1. Ta2MoVC4 (R-3m, No. 166), +1% equibiaxial strain in (0001): r2SCAN meta-GGA electronic DOS in a window of about ±0.2 eV centered on the Fermi energy 0.337 states/eV per atom
2. ZrC2 (I41/amd, No. 141): DFT (PBE) electronic DOS in a window of about ±0.2 eV centered on the Fermi energy 0.606 states/eV per atom
3. TiHfCN (P4/mmm, No. 123), (001) plane strained biaxially by +1.5%, remaining dimensions unchanged: r2SCAN meta-GGA electronic DOS in a window of about ±0.2 eV centered on the Fermi energy 0.286 states/eV per atom, average vF 6.890 10⁵ m/s
4. delta-Ni2Al3: r2SCAN meta-GGA electronic DOS in a window of about ±0.2 eV centered on the Fermi energy 0.236 states/eV per atom
5. Sn (R-3, No. 148): DFT-LDA electronic DOS in a window of about ±0.2 eV centered on the Fermi energy 0.246 states/eV per atom
6. Ag2NiGe (P3m1, No. 156), 5 GPa: PW91 (remark: doubtful: the k-mesh, or the interpolation on it, may be too coarse) electronic DOS in a window of about ±0.2 eV centered on the Fermi energy 0.339 states/eV per atom, average vF 5.970 10⁵ m/s
7. Mn3Ga (Pm-3n, No. 223): DFT (PBE) (remark: not the ground state; doubtful) electronic DOS in a window of about ±0.2 eV centered on the Fermi energy 1.412 states/eV per atom, DOS spin polarization near EF 31.20 %, max. atomic spin moment ms 0.372 Bohr magnetons; vs experimental value: Mn3Ga (D0_22, I4/mmm): ordered moment = 3.29 μB (for Mn, 2b site, total magnitude, tilted 21 deg from c-axis, neutron diffraction)
8. ordered FeSe0.5Te0.5 (P3m1, No. 156): revPBE electronic DOS in a window of about ±0.2 eV centered on the Fermi energy 1.207 states/eV per atom, average vF 1.179 10⁵ m/s, max. atomic spin moment ms 2.866 Bohr magnetons
9. TaGe (F-43m, No. 216): r2SCAN meta-GGA electronic DOS in a window of about ±0.2 eV centered on the Fermi energy 0.700 states/eV per atom, average vF 4.253 10⁵ m/s
10. NbTi3C2Si2 (Pmm2, No. 25): r2SCAN+rVV10 electronic DOS in a window of about ±0.2 eV centered on the Fermi energy 0.590 states/eV per atom
11. Fe2OSe (P4/mmm, No. 123): PBE+D2 (remark: not the ground state) electronic DOS in a window of about ±0.2 eV centered on the Fermi energy 0.982 states/eV per atom, average vF 2.942 10⁵ m/s, DOS spin polarization near EF -44.43 %, max. atomic spin moment ms 2.711 Bohr magnetons
12. PtNi5Si3 (Amm2, No. 38), -2.4% equibiaxial strain in (001): DFT (PBE) electronic DOS in a window of about ±0.2 eV centered on the Fermi energy 0.274 states/eV per atom
13. WMo2 (Fmmm, No. 69), uniaxial [001] strain of +4.5%: DFT (PBEsol) electronic DOS in a window of about ±0.2 eV centered on the Fermi energy 0.585 states/eV per atom, average vF 7.287 10⁵ m/s, strain energy 29.38 meV/atom, uniaxial stress (tension positive) 14.09 GPa
14. V4CN3 (Pmmm): DFT (PBE) electronic DOS in a window of about ±0.2 eV centered on the Fermi energy 0.746 states/eV per atom
15. CuAl3 (P4/mmm, No. 123): rSCAN electronic DOS in a window of about ±0.2 eV centered on the Fermi energy 0.278 states/eV per atom, average vF 11.69 10⁵ m/s
16. Pt2Ni2GeSi3 (Pm), -1% biaxial strain in the (010) plane: DFT (PBE) electronic DOS in a window of about ±0.2 eV centered on the Fermi energy 0.331 states/eV per atom, strain energy 1.765 meV/atom, average in-plane stress (tensile positive) -2.008 GPa